Computed values

| Crystal | Space group | Functional | V/N [Å³ per atom] |
|---|---|---|---|
| Np2O2BrCl | P4mm | r2SCAN | 19.6 |
| TaNiRhZn | F-43m | r2SCAN | 13.9 |